Computed values

otherwise H-terminated Si(001)-2×1, band of the antisymmetric Ge-H stretch of GeH3 bonded to Si (mixed with the antisymmetric Ge-H stretch of GeH3 bonded to Ge; 2 modes per cell) at the reacting site after the step Ge2H6(g) → GeH3* + GeH3* (at neighbouring atoms of two dimers in one row (bare Si and bare Ge)), 2.4 nm² cell by GGA-PBEsol (remark: the product may have lower forms) => intensity-weighted ⟨ν̃_harm⟩ 2081 cm-1
SiO₂ (amorphous, surface OH: 4.1 nm⁻²), band of the Si-O stretch of O bonded to Hf and Si (mixed with the antisymmetric Hf-O stretch of O bonded to Hf and Si; the 2nd highest in wavenumber of 3 such; one mode per cell) at the reacting site after the step O-H* + (O)2HfCl2* → (O)3HfCl* + HCl (earlier: HfCl4 binds at O-H and loses Cl as HCl, then the grafted group loses Cl as HCl to another O-H), 1.5 nm² cell by rev-vdW-DF2 (remark: such values missed their lab check in r2SCAN+rVV10; one small patch, and a learned potential made the glass; the product may have lower forms) => harmonic vibrational wavenumber ν̃ 963 cm-1